{"formula": "AgPd23Cu8B4", "sg": "P4mm", "xc": "r²SCAN", "unit-cell edge length a [Å]": 7.917, "cell parameter along the c axis [Å]": 7.951}
{"formula": "ordered Hf0.5Zr0.5AsS", "sg": "Imm2", "xc": "HSE06", "average DOS within approximately ±0.2 eV of the Fermi level [states/eV per atom]": 0.148}
{"formula": "enargite-type Cu3SbS4", "case": "substitutional Co on the Cu site (Co_Cu) (site 1 of 2), on 1 of 12 sublattice sites", "xc": "HSE06", "ΔE_sub [eV]": 1.70}
{"formula": "ScAgAs2", "case": "(101) slab, ≈11-Å-thick layer with the outermost Ag substituted by Pd, indices in the ordered crystal's lattice basis", "xc": "r²SCAN", "computed VBM–CBM gap [eV]": 0.00}
{"formula": "ZnTe", "sg": "P-3m1", "case": "neutral H interstitial, 36-atom cell, Zn-rich", "xc": "LDA", "remark": "doubtful: it includes the strain energy of another functional's geometry", "formation enthalpy [eV]": 1.34}
{"formula": "(110) Ir3InAl2 surface", "sg": "P4/mmm", "case": "8.4 Å slab", "xc": "MS1", "computed VBM–CBM gap [eV]": 0.00}
{"formula": "(001) Pt5P2 surface", "sg": "C2/c", "case": "3.7 Å slab", "xc": "r²SCAN", "remark": "doubtful", "average DOS within approximately ±0.2 eV of the Fermi level [states/eV per atom]": 0.478}
{"formula": "Na2CrO4", "sg": "I-42m", "case": "neutral vacant Cr site (Va_Cr), 28-site supercell, all Δμ = 0 relative to the elemental phases", "xc": "TPSS", "remark": "doubtful: it includes the strain energy of another functional's geometry", "formation enthalpy [eV]": 13.36}